Calculated properties

AlN(10-10), with one NH2 on each top Al and one H on each top N, after replacing 2.2 NH2 per nm² by F, 0.93 nm² cell / r²SCAN+rVV10 / change in vacuum level on surface modification, aligned to the potential in the slab interior 0.60 eV